r2SCAN predicts that Zn2SbBr [R-3m] has a formation energy of -0.21 eV per atom.
PBEsol predicts that delafossite AuAlO2 [R-3m] (remark: doubtful) has a density of states within about 0.2 eV of the Fermi level of 0.062 states/eV per atom.